[AFQMC] Mg2STe (P3m1): E_coh = 3.463 eV/atom
[AFQMC] Li2STe (Cm): E_coh = 3.122 eV/atom
[AFQMC] BeCaN4Si2 (I-4): E_coh = 5.420 eV/atom
[AFQMC] BrI2In (Cm): E_coh = 2.409 eV/atom